PET-OMat-S (machine-learned potential) gives NbCo5 [P-62m] a bulk modulus of 177 GPa. DFT-PBEsol predicts that Mn [R-3m] (pressurized to 15 GPa) has a lowest optical phonon at the zone centre (negative if imaginary) of 141.7 cm⁻¹. DFT-r2SCAN predicts that Ca2Os2Ge2C [C2/m] has a formation energy of -0.5 eV/atom. DFT-HSE06 predicts that ZrS2 [I4/m] has a calculated smallest direct gap of 2.054 eV. PET-OMat-S (machine-learned potential) predicts that CaScLi2Ga2 [P-3m1] (+1.5% equibiaxial strain in (0001)) has a lowest optical phonon at the zone centre (negative if imaginary) of 80.41 cm⁻¹. Stillinger-Weber (force field) predicts that Zn8SeTe7 [P3m1] (-3% biaxial strain in the (10-10) plane) has an energy relative to the unstrained cell of 15.22 meV/atom and a mean in-plane stress, positive in tension of -3.168 GPa. PBEsol+D3(BJ) gives AsPO2F2 [P1] (remark: doubtful: it includes the strain energy of another functional's geometry) an energy of mixing from AsOF and POF in the Cc structure of -15.35 meV/atom. HSEsol predicts that In3Ga3P5Bi [Cm] has a volume of 24 Å³/atom.